Computed values

[r2SCAN] Cu9Si (Cmmm): formation energy = -0.02 eV per atom
[r2SCAN+rVV10] Pb2Sb2Te5 (P-3m1): formation energy = -0.28 eV per atom
[r2SCAN+D4] PtTe (R-3m): formation energy = -0.38 eV per atom
[r2SCAN] Y6N (R-3): formation energy = -0.52 eV per atom
[r2SCAN+rVV10] N2Sr2Zn (I4/mmm): formation energy = -0.77 eV per atom
[r2SCAN+rVV10] BiSc4Te3 (P-6m2): formation energy = -1.25 eV per atom
[r2SCAN] GeRb2S3 (C2/m): formation energy = -1.12 eV per atom
[r2SCAN] GeNbSe (P4/nmm): formation energy = -0.57 eV per atom